* (11-20) Rb4BeP2 surface (R-3m, no. 166), slab thickness = 5.7 Å: DFT-r2SCAN CBM depth below vacuum 0.95 eV
* ordered ZnSe0.5Te0.5 (P3m1, no. 156), antimony-for-tellurium substitution (site 3 of 4), 1 of 12 replaced: DFT-HSE06 (remark: doubtful) computed widest gap in the density of states around EF 0.974 eV, total magnetic moment per cell 0.000 μB, highest spin moment of any atom 0.000 μB [expt.: undoped ZnSe0.5Te0.5 (alloy, F-43m): band gap 2.12 eV]
* (010) VRh5 surface (Cmmm, no. 65), slab thickness = 16.9 Å: DFT-r2SCAN average DOS within approximately ±0.2 eV of the Fermi level 0.879 states/eV per atom
* Cu3Al (I4/mmm): r2SCAN+rVV10 average DOS within approximately ±0.4 eV of the Fermi level 0.284 states/eV per atom
* Y3PdIn2Al3 (P31m): r2SCAN+rVV10 average DOS within approximately ±0.4 eV of the Fermi level 0.297 states/eV per atom
* SnAt2 (P63mc, no. 186), two-dimensional structure, 3 ML: rVV10 cleavage energy Ecl 0.31 J m-2
* ScHfRhZn (F-43m, no. 216), iron-for-rhodium substitution, 1 of 8 replaced: SevenNet-l3i5 (machine-learned potential) ΔE_sub 1.31 eV
* CaPt4Ag (F-43m, no. 216), neutral silver-on-platinum antisite, 24-atom supercell, referenced to the pure elements: rev-vdW-DF2 (remark: doubtful: it includes the strain energy of another functional's geometry) E_f 0.82 eV
* BiFeAl2O6 (R3, no. 146), neutral oxygen vacancy (3-fold site), 40-atom simulation cell: DFT-HSE06 (remark: not the ground state; doubtful: a label or description may not fit the structure that was computed) computed widest gap in the density of states around EF 1.125 eV, computed energy of the lowest unoccupied state relative to the highest occupied state 0.446 eV, total magnetic moment per cell 18 μB, highest spin moment of any atom 4.155 μB
* ordered Ta0.5Nb0.5W2 (P-3m1, no. 164): PET-MAD-S 1.6 (machine-learned potential) volume per atom 16.6 Å^3/atom
* (100) Mo2Rh2Pt5 surface (C2/m, no. 12), slab thickness = 12.4 Å: DFT-PBEsol E_vac − EF 5.13 eV
* HfNi4Al3 (R-3m, no. 166): DFT-HSE06 average DOS within approximately ±0.4 eV of the Fermi level 0.373 states/eV per atom
* Y4C5 (Pbam), P substituting for C (site 1 of 3), 1 in 20: DFT-HSE06 (remark: doubtful: the cells may differ in a second way, such as a distortion that only some of them made, so their differences needn't come from the stated change) average DOS within approximately ±0.4 eV of the Fermi level 0.254 states/eV per atom
* Hf4S4SeTe3 (P3m1, no. 156), bromine-for-sulfur substitution (site 2 of 4), 1 of 12 replaced: DFT-r2SCAN average DOS within approximately ±0.4 eV of the Fermi level 0.300 states/eV per atom
* Mg2Pd (I4/mcm), (100) surface, 12.6 Å film: r2SCAN+SOC computed bandgap 0.00 eV
* ordered Ge1.5Si15.5Ga (Fmm2, no. 42), widely separated impurity pair: TM (remark: doubtful: it includes the strain energy of another functional's geometry) pair interaction energy (negative = attractive) 0.066 eV
* ScNiSn (P-62m, no. 189): r2SCAN+rVV10 average DOS within approximately ±0.2 eV of the Fermi level 0.327 states/eV per atom
* Ta2Co (I4/mcm, no. 140), palladium-for-cobalt substitution, 1 of 8 replaced: PET-OMat-S (machine-learned potential) ΔE_sub 0.43 eV
* Ta2Ru (Cmcm, no. 63), neutral tantalum-on-ruthenium antisite, 36-atom simulation cell: DFT-r2SCAN mean radial displacement of the defect's first coordination shell (positive outward) 0.015 Å, maximum host-atom displacement 0.040 Å
* chalcopyrite CdSiAs2 (I-42d), Nb substituting for Si, 1 in 8: DFT-HSE06 computed energy of the lowest unoccupied state relative to the highest occupied state 0.840 eV
* Ti3CuGa3 (C2/m, no. 12): PET-OMat-S (machine-learned potential) (remark: without LO-TO splitting) highest optical phonon frequency at Γ 292 cm-1
* In2Ga4PAs5 (P3m1), Pb substituting for In (next to 1 As and 3 P), 1 in 8: DFT-r2SCAN ΔE_sub 1.60 eV
* Ca2PtO4 (Pbam), (100) surface, 14.3 Å film: optB86b-vdW ionisation energy 4.40 eV
* La2RuSi (R3m): PBEsol+DMFT largest lasting magnetic moment of any d shell in the paramagnetic regime 0.099 μB, maximum instantaneous local moment of a d shell 1.479 μB, m*/m_band 1.040
* La2Ag3InAl4 (P-4m2, no. 115), gold-for-silver substitution (5-fold site), 1 of 12 replaced: PET-OMAD-S (machine-learned potential) ΔE_sub -1.16 eV
* Sr2SCl2 (C2/m, no. 12): vdW-DF-C09 C44 13.06 GPa, ν_VRH 0.278
* Ti6RuFe, (100)-oriented film, approximately 11 Å in thickness, {110}-oriented in the parent tetragonal frame, nickel in place of the outermost iron: DFT-HSE06 computed bandgap 0.00 eV
* Fe5Pt3PdNi (P4mm), (110) surface, 5.6 Å film: DFT-PBEsol average DOS within approximately ±0.2 eV of the Fermi level 0.952 states/eV per atom, spin polarization P close to the Fermi level -58.63 %, highest spin moment of any atom 3.178 μB
* Ca3PBrCl2 (P4/mmm, no. 123): PET-OMAD-S (machine-learned potential) ΔEf -2.00 eV/atom
* Co4Pd3 (Immm), (110) surface, 10.5 Å film: DFT-r2SCAN computed bandgap 0.00 eV
* ordered Sn0.0625Ge0.9375 (Amm2, no. 38), neutral germanium vacancy (site 4 of 11), 32-atom supercell, Sn-rich conditions: PET-OMat-S (machine-learned potential) E_f 2.33 eV
* MgCd2S3, (10-10)-oriented film, ~10 Å thick ({211} of the parent cubic lattice), outermost Cd replaced by Zn: DFT-PBEsol CBM depth below vacuum 4.66 eV